Simulation summary

gaseous SnMe(NH2)⁺, doublet, cation of: amido(methyl)tin by ωB97X-D3(BJ) → Sn-C distance 2.178 Å, Sn-N distance 1.945 Å, C-Sn-N angle 113 degrees